Relaxed structures from a DFT study of these cases:
- a layer of atomic N on the Si-terminated MnP-type RhSi(011) surface; axes b < a < c, 5.1 N atoms/nm²
- subsurface interstitial N under the Si-terminated MnP-type RhSi(011) surface; axes b < a < c
- inward diffusion of N at the Si-terminated MnP-type RhSi(011) surface; axes b < a < c
- outward diffusion of N at the Si-terminated MnP-type RhSi(011) surface; axes b < a < c
- the transition state for diffusion of N into the Si-terminated MnP-type RhSi(011) surface; axes b < a < c

They can include metastable forms, forms that only their symmetry keeps from distorting, and reference structures, such as a clean host or a free molecule. Many lattices were held, and may come from another functional. Learned potentials proposed many of the starting structures, and made any amorphous part.

A slab (4 N, 32 Rh and 32 Si atoms), relaxed in rev-vdW-DF2 with the first 20 atoms held:
68
Lattice="9.0261 0 0 -2.1576 8.7645 0 0 0 23.6" pbc="T T F"
Si 0.008 1.305 5.5
Si 6.682 4.062 5.5
Si 3.442 5.688 5.5
Si 1.09 8.444 5.5
Rh -0.078 3.615 6.226
Rh 4.418 3.594 6.226
Rh -1.174 7.976 6.226
Rh 3.356 7.998 6.226
Rh 2.271 1.739 6.491
Rh 6.801 1.761 6.491
Rh 1.209 6.143 6.491
Rh 5.705 6.121 6.491
Si 4.537 1.292 7.217
Si 2.185 4.05 7.217
Si -1.054 5.675 7.217
Si 5.619 8.432 7.217
Si 1.077 0.468 8.293
Si 7.751 3.225 8.293
Si 4.511 4.85 8.293
Si 2.159 7.607 8.293
Rh 5.489 2.744 9.049
Rh 1.013 2.768 9.046
Rh -0.073 7.112 9.068
Rh 4.422 7.163 9.077
Rh 3.364 0.882 9.259
Rh 7.895 0.922 9.272
Rh 6.802 5.25 9.252
Rh 2.303 5.3 9.283
Si 6.704 7.559 9.928
Si 5.616 0.449 10.048
Si 3.252 3.197 10.002
Si 0.045 4.819 10.042
Si -0.169 2.385 11.127
Si 5.59 4.024 11.08
Si 0.107 8.394 11.104
Si 3.242 6.776 11.169
Rh 5.568 6.301 11.665
Rh 6.527 1.925 11.766
Rh 2.129 1.958 11.763
Rh 0.012 0.11 11.867
Rh 0.972 6.277 11.858
Rh 3.359 4.495 12.02
Rh 4.423 0.042 12.142
Rh 7.892 4.373 12.107
Si -1.268 6.724 12.639
Si 4.293 2.385 12.77
N 4.107 7.486 12.804
Si 1.108 3.91 12.911
Si 7.133 0.198 13.245
Si 6.606 3.058 13.978
Si 4.015 6.155 14.041
Si 0.923 7.658 14.012
Rh 6.354 5.481 14.217
Rh 2.935 1.198 14.406
Rh -1.472 8.086 14.544
Rh 1.797 5.513 14.599
Rh 4.294 3.729 14.719
Rh -0.353 3.663 14.885
Rh 7.345 0.974 15.373
Si 0.681 1.501 15.356
Rh 2.977 8.159 15.353
Si 4.945 1.672 15.525
Si -0.503 5.966 15.534
Si 2.207 3.502 15.684
Si 6.046 6.91 15.995
N 4.725 7.965 16.317
N 0.906 2.77 16.521
N -1.356 7.011 16.633

A slab (4 N, 32 Rh and 32 Si atoms), relaxed in rev-vdW-DF2 with the first 20 atoms held:
68
Lattice="9.0261 0 0 -2.1576 8.7645 0 0 0 23.6" pbc="T T F"
Si 0.008 1.305 5.5
Si 6.682 4.062 5.5
Si 3.442 5.688 5.5
Si 1.09 8.444 5.5
Rh -0.078 3.615 6.226
Rh 4.418 3.594 6.226
Rh -1.174 7.976 6.226
Rh 3.356 7.998 6.226
Rh 2.271 1.739 6.491
Rh 6.801 1.761 6.491
Rh 1.209 6.143 6.491
Rh 5.705 6.121 6.491
Si 4.537 1.292 7.217
Si 2.185 4.05 7.217
Si -1.054 5.675 7.217
Si 5.619 8.432 7.217
Si 1.077 0.468 8.293
Si 7.751 3.225 8.293
Si 4.511 4.85 8.293
Si 2.159 7.607 8.293
Rh 1.023 2.755 9.046
Rh 5.498 2.741 9.074
Rh -0.074 7.108 9.068
Rh 4.47 7.151 9.1
Rh 7.852 0.946 9.212
Rh 3.35 0.88 9.251
Rh 2.315 5.307 9.289
Rh 6.792 5.264 9.334
Si 5.604 0.419 10.02
Si 3.275 3.2 10.004
Si 0.06 4.803 10.009
Si 6.705 7.647 9.969
Si -0.19 2.239 11.071
Si 5.606 4.054 11.124
Si 3.256 6.782 11.127
Si 0.063 8.367 11.1
Rh 2.166 1.93 11.719
Rh 6.531 1.878 11.728
N -1.739 7.986 11.691
Rh 1.01 6.232 11.833
Rh 5.482 6.403 11.858
Rh 7.915 4.32 12.028
Rh 4.442 0 12.12
Rh 3.419 4.492 12.073
Si 4.304 2.324 12.767
Si 1.161 3.858 12.791
Si -1.155 6.647 12.788
Rh -0.153 0.773 12.996
Si 4.523 8.525 13.075
Si 6.673 2.87 13.946
Si 4.248 5.908 14.001
Si 1.048 7.482 14.001
Rh 6.531 5.306 14.237
Rh 3.087 1.049 14.453
Rh 1.93 5.315 14.531
Rh -0.219 3.4 14.699
Rh 4.431 3.557 14.765
Rh -1.179 7.833 14.829
Rh 3.253 7.863 14.96
Rh 7.45 0.751 15.286
Si 0.811 1.274 15.392
Si 5.125 1.46 15.524
Si 2.296 3.28 15.604
Si -0.329 5.63 15.625
Si 6.169 6.655 16.073
N 4.873 7.79 16.283
N 0.962 2.632 16.464
N -1.251 6.555 16.776

A slab (4 N, 32 Rh and 32 Si atoms), relaxed in rev-vdW-DF2 with the first 20 atoms held:
68
Lattice="9.0261 0 0 -2.1576 8.7645 0 0 0 23.6" pbc="T T F"
Si 0.008 1.305 5.5
Si 6.682 4.062 5.5
Si 3.442 5.688 5.5
Si 1.09 8.444 5.5
Rh -0.078 3.615 6.226
Rh 4.418 3.594 6.226
Rh -1.174 7.976 6.226
Rh 3.356 7.998 6.226
Rh 2.271 1.739 6.491
Rh 6.801 1.761 6.491
Rh 1.209 6.143 6.491
Rh 5.705 6.121 6.491
Si 4.537 1.292 7.217
Si 2.185 4.05 7.217
Si -1.054 5.675 7.217
Si 5.619 8.432 7.217
Si 1.077 0.468 8.293
Si 7.751 3.225 8.293
Si 4.511 4.85 8.293
Si 2.159 7.607 8.293
Rh 1.004 2.77 9.036
Rh -0.094 7.112 9.03
Rh 5.494 2.741 9.056
Rh 4.452 7.142 9.107
Rh 3.332 0.891 9.188
Rh 7.9 0.907 9.312
Rh 2.314 5.286 9.308
Rh 6.778 5.27 9.277
Si 3.272 3.179 10.01
Si 0.056 4.843 10.005
Si 5.58 0.421 10.067
Si 6.714 7.606 10.054
Si -0.288 2.456 11.038
Si 5.541 4.025 11.112
Si 0.2 8.259 11.063
Si 3.251 6.725 11.153
Rh 2.372 1.723 11.7
Rh 6.545 1.884 11.823
Rh 7.763 4.471 11.945
Rh 1.012 6.188 11.899
Rh 5.508 6.379 11.851
Rh 0.078 0.137 12.141
Rh 3.352 4.407 12.116
Rh 2.371 8.702 12.223
N 0.699 2.273 12.52
Si -1.211 6.721 12.701
Si 4.379 2.312 12.819
Si 4.677 8.475 12.987
Si 0.819 3.957 13.117
Si 6.783 2.982 14.005
Si 4.263 5.883 13.983
Si 1.071 7.53 14.028
Rh 6.587 5.367 14.296
Rh 3.119 1.114 14.5
Rh 1.956 5.35 14.635
Rh -1.215 7.953 14.685
Rh 4.459 3.605 14.797
Rh 3.339 7.906 14.874
Rh 7.537 0.855 15.105
Rh -0.29 3.606 15.22
Si 0.828 1.344 15.513
Si 5.226 1.497 15.46
Si 2.354 3.299 15.684
Si -0.31 5.892 15.683
Si 6.196 6.801 16.062
N 4.896 7.928 16.204
N 1.065 2.647 16.63
N -1.218 6.934 16.746

A slab (4 N, 32 Rh and 32 Si atoms), relaxed in rev-vdW-DF2 with the first 20 atoms held:
68
Lattice="9.0261 0 0 -2.1576 8.7645 0 0 0 23.6" pbc="T T F"
Si 0.008 1.305 5.5
Si 6.682 4.062 5.5
Si 3.442 5.688 5.5
Si 1.09 8.444 5.5
Rh -0.078 3.615 6.226
Rh 4.418 3.594 6.226
Rh -1.174 7.976 6.226
Rh 3.356 7.998 6.226
Rh 2.271 1.739 6.491
Rh 6.801 1.761 6.491
Rh 1.209 6.143 6.491
Rh 5.705 6.121 6.491
Si 4.537 1.292 7.217
Si 2.185 4.05 7.217
Si -1.054 5.675 7.217
Si 5.619 8.432 7.217
Si 1.077 0.468 8.293
Si 7.751 3.225 8.293
Si 4.511 4.85 8.293
Si 2.159 7.607 8.293
Rh 1.025 2.771 9.029
Rh -0.083 7.116 9.038
Rh 5.503 2.733 9.08
Rh 4.454 7.145 9.068
Rh 3.346 0.899 9.306
Rh 7.908 0.912 9.294
Rh 2.304 5.303 9.265
Rh 6.777 5.257 9.284
Si 5.633 0.442 9.992
Si 0.058 4.824 9.955
Si 6.703 7.563 9.997
Si 3.254 3.219 10.065
Si -0.173 2.384 11.077
Si 5.567 3.995 11.119
Si 3.233 6.734 11.092
Si 0.014 8.42 11.075
Rh 6.569 1.902 11.818
Rh 0.986 6.289 11.794
Rh 2.055 1.973 11.897
Rh 7.867 4.426 11.944
Rh 5.47 6.313 11.86
Rh 4.409 0.073 12.031
Rh 8.996 0.078 12.016
Rh 3.382 4.432 12.182
Si -1.251 6.689 12.653
Si 4.506 8.343 12.782
Si 4.334 2.324 12.918
Si 1.064 4.061 12.885
Si 6.877 3.118 13.874
Si 1.153 7.598 13.917
Si 0.938 1.601 13.996
Si 4.348 5.777 14.038
Rh 7.707 0.953 14.382
Rh 6.757 5.383 14.358
Rh -1.141 8.073 14.492
Rh 1.967 5.512 14.633
Rh 3.366 1.053 14.707
Rh -0.074 3.668 14.927
Rh 3.377 7.938 14.867
Rh 4.729 3.487 14.953
N 1.557 2.272 15.527
N 4.828 6.553 15.539
Si 5.618 1.424 15.711
Si -0.452 6.038 15.729
Si 2.566 3.591 15.868
Si 5.926 7.817 15.947
N 6.884 0.365 16.341
N -1.514 7.259 16.472

A slab (4 N, 32 Rh and 32 Si atoms), relaxed in rev-vdW-DF2 with the first 20 atoms held:
68
Lattice="9.0261 0 0 -2.1576 8.7645 0 0 0 23.6" pbc="T T F"
Si 0.008 1.305 5.5
Si 6.682 4.062 5.5
Si 3.442 5.688 5.5
Si 1.09 8.444 5.5
Rh -0.078 3.615 6.226
Rh 4.418 3.594 6.226
Rh -1.174 7.976 6.226
Rh 3.356 7.998 6.226
Rh 2.271 1.739 6.491
Rh 6.801 1.761 6.491
Rh 1.209 6.143 6.491
Rh 5.705 6.121 6.491
Si 4.537 1.292 7.217
Si 2.185 4.05 7.217
Si -1.054 5.675 7.217
Si 5.619 8.432 7.217
Si 1.077 0.468 8.293
Si 7.751 3.225 8.293
Si 4.511 4.85 8.293
Si 2.159 7.607 8.293
Rh 1.032 2.761 9.047
Rh -0.089 7.12 9.037
Rh 5.487 2.745 9.051
Rh 4.455 7.149 9.067
Rh 3.348 0.892 9.273
Rh 7.896 0.915 9.296
Rh 2.314 5.301 9.279
Rh 6.791 5.255 9.291
Si 5.613 0.437 10.023
Si 3.257 3.197 10.034
Si 0.062 4.823 9.98
Si 6.7 7.582 10.004
Si -0.181 2.378 11.079
Si 5.58 4.025 11.11
Si 3.242 6.782 11.109
Si 0.091 8.372 11.061
Rh 2.052 1.902 11.844
Rh 6.561 1.897 11.77
Rh 1.004 6.259 11.812
Rh 5.477 6.359 11.799
Rh -0.023 0.097 12.045
Rh 7.884 4.387 11.991
Rh 4.449 0.03 12.139
Rh 3.356 4.471 12.086
Si -1.218 6.696 12.636
Si 4.346 2.349 12.786
Si 1.105 3.997 12.92
Si 4.63 8.518 12.95
N 1.38 1.149 13.686
Si 6.732 3.021 13.919
Si 1.18 7.489 13.949
Si 4.279 5.968 13.971
Rh 6.576 5.45 14.245
Rh 3.282 1.043 14.618
Rh -1.131 8.067 14.556
Rh 4.48 3.652 14.727
Rh 2.012 5.396 14.714
Rh -0.274 3.709 14.808
Rh 3.373 7.983 14.851
Rh 7.538 0.917 15.117
Si 0.687 1.682 15.252
Si 5.349 1.637 15.557
Si -0.272 5.924 15.551
Si 2.444 3.456 15.856
Si 6.251 6.955 15.95
N 4.894 7.984 16.206
N 2.101 1.839 16.261
N -1.132 7.061 16.556

A slab (4 N, 32 Rh and 32 Si atoms), relaxed in rev-vdW-DF2 with the first 20 atoms held:
68
Lattice="9.0261 0 0 -2.1576 8.7645 0 0 0 23.6" pbc="T T F"
Si 0.008 1.305 5.5
Si 6.682 4.062 5.5
Si 3.442 5.688 5.5
Si 1.09 8.444 5.5
Rh -0.078 3.615 6.226
Rh 4.418 3.594 6.226
Rh -1.174 7.976 6.226
Rh 3.356 7.998 6.226
Rh 2.271 1.739 6.491
Rh 6.801 1.761 6.491
Rh 1.209 6.143 6.491
Rh 5.705 6.121 6.491
Si 4.537 1.292 7.217
Si 2.185 4.05 7.217
Si -1.054 5.675 7.217
Si 5.619 8.432 7.217
Si 1.077 0.468 8.293
Si 7.751 3.225 8.293
Si 4.511 4.85 8.293
Si 2.159 7.607 8.293
Rh 1.019 2.766 9.036
Rh 5.489 2.751 9.041
Rh -0.088 7.115 9.076
Rh 4.458 7.149 9.051
Rh 3.354 0.883 9.267
Rh 7.896 0.923 9.282
Rh 2.303 5.306 9.272
Rh 6.791 5.256 9.281
Si 5.63 0.452 9.999
Si 3.248 3.187 10.018
Si 0.042 4.798 9.997
Si 6.692 7.576 9.98
Si -0.164 2.364 11.124
Si 5.579 4.04 11.102
Si 3.214 6.798 11.086
Si 0.03 8.436 11.1
Rh 6.548 1.932 11.763
Rh 2.102 1.971 11.814
Rh 0.952 6.292 11.767
Rh 5.459 6.36 11.762
Rh 8.951 0.115 11.967
Rh 3.339 4.504 12.034
Rh 4.436 0.069 12.063
Rh 7.905 4.37 12.06
Si -1.286 6.721 12.619
Si 4.334 2.408 12.783
Si 1.113 3.92 12.877
Si 4.605 8.559 12.902
Si 1.054 7.598 13.82
Si 4.237 5.972 13.901
Si 6.699 3.014 13.964
Rh 6.514 5.422 14.229
Rh 3.113 1.087 14.418
Rh 1.894 5.527 14.484
Rh -1.258 8.124 14.559
Rh 3.31 8.017 14.735
Rh 4.3 3.684 14.8
Rh -0.231 3.713 14.874
N 1.489 1.035 15.42
Rh 7.365 1.019 15.371
Si 5.127 1.636 15.52
Si -0.378 6.003 15.491
Si 2.251 3.799 15.937
Si 6.162 6.903 15.944
N 4.794 7.946 16.139
Si 0.274 1.791 16.353
N -1.261 6.991 16.637
N 0.9 3.314 16.841
